Calculated properties

Compound	System	Functional	Remark	¹⁷O QCC (C_Q) [MHz]	Electric-field-gradient (EFG) asymmetry η
glassy InGaZnO4	O atom (of a hydroxyl; neighbours Zn at 1.94 Å (which has 4 O), Zn at 1.95 Å (4 O), In at 2.56 Å (4 O); H at 0.995 Å; 1.0 Å from the defect) at interstitial H (charge -1; as a hydroxyl; nearest metals Zn at 2.4 Å, Zn at 2.4 Å, Zn at 2.4 Å, Zn at 2.9 Å and Zn at 3.0 Å)	HSE06 on r2SCAN geometries	such values missed their lab check; a learned potential made the glass; metals trap two of the electrons, and in HSE06 such forms are almost never as stable as charge +1; includes a lasting rearrangement of the glass; the sign means little, as η is near 1	4.96	0.92